Simulation summary

r²SCAN gives an O atom (bonded to 2 Ga and 2 Zn; 3.59 Å from the defect) at interstitial H (charge -1; as a hydroxyl; nearest metals Zn at 2.3 Å, Ga at 2.5 Å, Zn at 2.8 Å, Ga at 2.9 Å and Ga at 3.2 Å) in amorphous InGaZnO4 (remark: not checked against measurements; a learned potential made the glass; it may ionize in a larger cell; metals trap two of the electrons, and in HSE06 such forms are almost never as stable as charge +1; includes a lasting rearrangement of the glass; without the cell's charged background, about 0.2 eV higher per unit of positive charge; with the core hole its sign may differ) an O 1s BE shift (initial state only) vs. mean O BE of the defect-free film of 1.08 eV and an initial-state O 1s core-level shift (CLS) from the same atom's binding energy in the pristine structure of 0.49 eV.